r2SCAN+rVV10 gives C16H18ClN3O2 (space group P-1) an energy above hull of 164 meV/atom, a cohesive energy of 4.88 eV/atom and a density of 1.43 g/cm³.
r2SCAN+rVV10 predicts that MnTl2SnPo4 (space group I-42m) has a mean Bader basin volume (Mn) of 17.6 Å³, a mean Bader basin volume (Tl) of 30.1 Å³, a mean Bader basin volume (Sn) of 26.0 Å³ and a mean Bader basin volume (Po) of 41.6 Å³.
r2SCAN predicts that CaF6Rh (space group P312) has an elastic constant (C11) of 55.6 GPa, an elastic constant (C12) of 33.3 GPa, an elastic constant (C13) of 43.3 GPa, an elastic constant (C33) of 88.9 GPa, an elastic constant (C44) of 37.5 GPa and an elastic constant (C15) of 13.1 GPa.
r2SCAN+U gives RaCuFeCmO5 (space group P4mm) a net moment of 0.00 μB per formula unit.
r2SCAN+rVV10 gives C15H13ClN4O2 (space group P-1) a mean Bader charge (C) of 0.35 e, a mean Bader charge (H) of 0.20 e, a mean Bader charge (O) of -1.22 e, a mean Bader charge (N) of -1.32 e and a mean Bader charge (Cl) of -0.24 e.
r2SCAN+U predicts that Pb2MgPuO6 (space group P21/c) has a magnetisation of 0.17 T.
r2SCAN gives Zr2IrGa3 (space group Cm) an interband ε2 (0.5 eV) of 80, an interband ε2 (0.75 eV) of 47, an interband ε2 (1 eV) of 33, an interband ε2 (1.25 eV) of 28, an interband ε2 (1.5 eV) of 23 and an interband ε2 (2 eV) of 20.
r2SCAN gives Pt2Sc7Se2 (space group Imm2) a shear modulus of 41.7 GPa, a Young's modulus of 108 GPa, a Poisson ratio of 0.30, a density of 6.30 g/cm³, a hydrostatic bulk modulus of 88.6 GPa and a universal anisotropy index of 0.38.